1. MgCo4Si6 (I-42m): r2SCAN 3d-projected electron count per Co site in the occupied bands 8.1, cobalt 3d band centre (filled states only, Fermi level at zero) -2.62 eV, 3p-projected electron count per Si site in the occupied bands 2.8, silicon 3p band centre (filled states only, Fermi level at zero) -4.51 eV
2. LaYSe3 (Pnma): r²SCAN+rVV10 5d-projected electron count per La site in the occupied bands 1.8, 4f-projected electron count per La site in the occupied bands 0.2, occupied La 4f band center relative to the valence band maximum -1.67 eV, 4d-projected electron count per Y site in the occupied bands 1.8, 4p-projected electron count per Se site in the occupied bands 4.7, occupied Se 4p band center relative to the valence band maximum -2.22 eV